DFT results

| Formula | Space group | Case | Method | Remark | Result | measured |
|---|---|---|---|---|---|---|
| tetragonal intermetallic MnFe$_{8}$Co$_{3}$Pd$_{4}$ | P4mm | - | r2SCAN meta-GGA | - | S-wave velocity of the polycrystalline material 2.998 km s⁻¹; elastic-constant Debye temperature T$_{D}$ 426.2 K | - |
| hexagonal niobium oxide (NbO) | P$\bar{6}$m2 | - | HSE06 hybrid DFT | doubtful: it includes the strain energy of another functional's geometry | ΔH$_{f}$ -1.54 eV/atom | NbO (defect NaCl type, Pm-3m): formation enthalpy -406 kJ/mol |
| Heusler TiCu$_{2}$Al | - | - | SevenNet-0 (machine-learned potential) | - | elastic stiffness c11 126.7 GPa; elastic stiffness c12 141.5 GPa; elastic stiffness c44 44.42 GPa | - |
| orthorhombic ordered Cd$_{0.75}$Hg$_{0.25}$S | Amm2 | biaxially strained by +1.5% in the (010) plane | AM05 | - | harmonic mean of the directional hole effective masses 0.333 m₀; E$_{strained}$ − E$_{unstrained}$ 2.909 meV/atom; mean in-plane normal stress in the tension-positive convention 1.172 GPa | - |
| tetragonal intermetallic CdSc$_{2}$Zr | P4/mmm | - | HSE06 hybrid DFT | - | calculated bandgap energy 0.00 eV | - |
| trigonal HgZn$_{5}$S$_{5}$Se | P3m1 | - | HSE06 hybrid DFT | - | electron band mass 0.20 m₀ | - |
| C7H10O5 | P1 | - | HSE06+D3(BJ) | - | calculated bandgap energy 6.65 eV | - |
| C18H8N4Te2 | C2/m | - | BEEF-vdW | doubtful: it includes the strain energy of another functional's geometry | ΔH$_{f}$ 0.14 eV/atom | - |
| In2WO6 | C2/m | - | PET-OMat-S (machine-learned potential) | - | min. optical phonon freq. at Γ (imag. as negative) 45.32 cm⁻¹ | - |
| monoclinic TiSiO$_{4}$ | P2$_{1}$ | - | rigid-ion Morse (force field) | - | Voigt–Reuss–Hill shear modulus 27.00 GPa; polycrystalline Young's modulus (Hill) 34.31 GPa; Poisson's ratio (Hill) -0.365; polycrystalline longitudinal elastic wave velocity v$_{l}$ 4.496 km s⁻¹; S-wave velocity of the polycrystalline material 3.579 km s⁻¹; elastic-constant Debye temperature T$_{D}$ 428.8 K | - |
| monoclinic Pb$_{6}$STe$_{5}$ | C2/m | biaxially strained by -2% in the (010) plane | DFT (PBEsol) | doubtful: the gap is so narrow that the bands may be inverted | electron band mass 0.11 m₀ | - |
| orthorhombic intermetallic Pt$_{5}$Zn$_{3}$ | Cmmm | - | vdW-DF2 | - | ΔH$_{f}$ -0.48 eV/atom | - |
| tetragonal iron gallium carbide (Fe$_{8}$GaC$_{4}$) | I4/m | lattice parameters set to Fe$_{8}$GaN$_{4}$ values | PBEsol+DMFT | - | calculated bandgap energy 0.00 eV | - |
| cubic platinum nitride (PtN$_{2}$) | Pa$\bar{3}$ | - | HISS | doubtful | electron band mass 0.74 m₀ | - |
| monoclinic intermetallic Pt$_{2}$NiAgAl$_{8}$ | P2/m | - | DFT (PBEsol) | - | ΔH$_{f}$ -0.41 eV/atom | - |
| monoclinic Ca$_{3}$MgTe$_{4}$O$_{16}$ | C2 | - | DFT (PBEsol) | - | volume 12.7 A^3/atom | - |
| ScRu2P2 | I4/mmm | - | OFR2 | - | density of states N(E) averaged over approximately E$_{F}$ ± 0.2 eV 0.393 states/eV per atom | - |
| orthorhombic hafnium palladium nitride (Hf$_{2}$PdN) | Cmcm | - | r2SCAN+D3(BJ) | - | density of states N(E) averaged over approximately E$_{F}$ ± 0.2 eV 0.606 states/eV per atom | - |
| C2H7N3O2 | P-1 | -1.2% biaxial strain in the (010) plane | MACE-MPA-0+D3(BJ) (machine-learned potential) | - | E$_{strained}$ − E$_{unstrained}$ 0.327 meV/atom; mean in-plane normal stress in the tension-positive convention -0.524 GPa | - |
| tetragonal Mn$_{2}$GeAl | P4/mmm | - | DFT (PBEsol) | - | mass per unit volume 7.170 g/cm^3; mean nearest-neighbor separation 2.482 Å; cell length a 2.911 Å; c 5.726 Å; mean bond length between the Ge site and its 14 nearest neighbours 2.644 Å | - |
| C26H12F2N2O4 | P21/c | at 0.5 GPa | LMBJ | - | calculated smallest valence-to-conduction band gap at the same k-point 1.805 eV | - |
| Ba4AsTe2I | I4/mmm | - | mBEEF | - | harmonic mean of the directional hole effective masses 0.655 m₀ | - |
| rhombohedral thallium vanadium fluoride (TlVF$_{6}$) | R$\bar{3}$ | lattice parameters set to TlCrF$_{6}$ values | TASK | - | calculated smallest valence-to-conduction band gap at the same k-point 2.208 eV | - |
| monoclinic C$_{22}$H$_{14}$N$_{2}$ | P2$_{1}$/c | under an applied pressure of 2 GPa | r2SCAN+D3(BJ) | - | volume strain ε$_{V}$ -9.160 % | - |
| Al2S3 | Imm2 | - | r2SCAN meta-GGA | - | harmonic mean of the directional hole effective masses 1.121 m₀ | - |
| C10H2CuF12O4 | P-1 | at 2 GPa | r2SCAN+D3(BJ) | - | calculated bandgap energy 1.81 eV | - |
| tetragonal intermetallic Nb$_{3}$Fe$_{2}$Ni | I4/mmm | - | HSE06 hybrid DFT | - | calculated bandgap energy 0.00 eV | - |
| cubic uranium germanide (UGe$_{3}$) | Pm$\bar{3}$m | - | LDA (VWN) | - | density of states N(E) averaged over approximately E$_{F}$ ± 0.2 eV 0.966 states/eV per atom; mean Fermi speed 3.406 10⁵ m/s | - |
| orthorhombic hafnium zirconium vanadium germanide (HfZrV$_{6}$Ge$_{4}$) | Amm2 | biaxially strained by -2.4% in the (001) plane | HSE06 hybrid DFT | - | calculated bandgap energy 0.00 eV | - |
| BaSn5 | P6/mmm | - | RPA@r2SCAN | - | ΔH$_{f}$ -0.31 eV/atom | - |
| trigonal intermetallic NiAg$_{2}$Cu$_{3}$Sn$_{6}$ | P3m1 | - | DFT (PBEsol) | - | volume 19.3 A^3/atom | - |
| cubic hafnium nickel antimonide (HfNi$_{2}$Sb) | Fm$\bar{3}$m | - | LDA (VWN) | - | density of states N(E) averaged over approximately E$_{F}$ ± 0.2 eV 0.348 states/eV per atom; mean Fermi speed 6.415 10⁵ m/s | - |